Calculated properties

With r²SCAN+rVV10, we obtain for Sc5Te6 (P-3m1, #164) a Bader volume averaged over Sc sites of 12.2 Å³ and a Bader volume averaged over Te sites of 39.7 Å³. Calculations on PbAcCuS3 (P21/m, #11) with r²SCAN+rVV10 yield a shortest Cu–S bond length of 2.36 angstrom, a shortest Pb–S bond length of 2.84 angstrom and a shortest Ac–S bond length of 3.01 angstrom. With r2SCAN, we obtain for Ag3Au2Ga (Pmm2) a gallium 4p occupation number per atom of 2.4 and a centroid of the occupied Ga 4p PDOS (E_F = 0) of -3.99 eV. With r2SCAN, we obtain for Ta2FeRh (P4/mmm, #123) an ε′(633 nm) of -0.11 and an imaginary part of the dielectric constant at a wavelength of 633 nm of 20.